Simulation summary

formula & space group & theory & remark & ΔE$_{f}$ [eV atom⁻¹] \\
\hline
ScGe2SbSe5 & P3m1 & optB88-vdW & - & -0.69 \\
tetragonal CuPt$_{6}$Sc & P4/mmm & r2SCAN & - & -0.62 \\
Cs2Rb2OAt2 & I4/mmm & HSE06 & - & -1.45 \\
CrGa4 & Im-3m & SevenNet-0 (machine-learned potential) & - & -0.13 \\
tetragonal AgNa$_{2}$O$_{4}$P & I$\bar{4}$2m & PBEsol & - & -1.82 \\
SrZnSi2N4 & I-4 & WC & doubtful: it includes the strain energy of another functional's geometry & -0.90 \\
rhombohedral MoPt$_{3}$ & R$\bar{3}$m & HSE06 & - & -0.20 \\
hexagonal BrF$_{2}$Rb & P6$_{3}$/mmc & PET-MAD-S 1.6 (machine-learned potential) & - & -1.95 \\
orthorhombic Ge$_{3}$HfN$_{2}$Zr$_{4}$ & Fmmm & r2SCAN & - & -0.38 \\
In3AlP3Sb & Cm & r2SCAN & - & -0.36 \\
trigonal Cu$_{2}$P$_{2}$Zr & P$\bar{3}$m1 & PBEsol & - & -0.73 \\
orthorhombic BeCa$_{2}$O$_{3}$ & Imm2 & r2SCAN & - & -2.81 \\
trigonal AgCdLaSb$_{2}$ & P3m1 & optB88-vdW & - & -0.50 \\
hexagonal CuNiSb$_{2}$Sr$_{2}$ & P$\bar{6}$m2 & GAM & - & -0.32 \\
tetragonal F$_{5}$In$_{4}$Li & I4/m & PBEsol & - & -1.87 \\
tetragonal PdSi$_{3}$Sr & I4mm & r2SCAN+SOC & - & -0.53 \\
hexagonal C$_{2}$Hf$_{3}$N$_{2}$Nb & P$\bar{6}$m2 & HSE06 & - & -1.15 \\
monoclinic Ca$_{2}$Co$_{4}$Ge$_{4}$LuY & C2/m & N12 & - & -0.50 \\
MgPbHg2S4 & I-42m & PET-OMAD-S (machine-learned potential) & - & -0.51 \\
tetragonal Au$_{4}$CaMg$_{3}$ & P4/mmm & BEEF-vdW & - & -0.61 \\
Sc2GaP & Cmcm & BEEF-vdW & - & -1.03 \\
orthorhombic ordered SnSe$_{0.25}$Te$_{0.75}$ & Pmmm & BLYP & doubtful: it includes the strain energy of another functional's geometry & -0.23 \\
orthorhombic ordered Rb$_{0.5}$K$_{0.25}$Na$_{0.25}$AuSe$_{0.5}$S$_{0.5}$ & Imm2 & rSCAN & doubtful: it includes the strain energy of another functional's geometry & -0.78 \\
orthorhombic SSb$_{2}$Sc$_{3}$ & Immm & SOGGA11 & - & -1.37 \\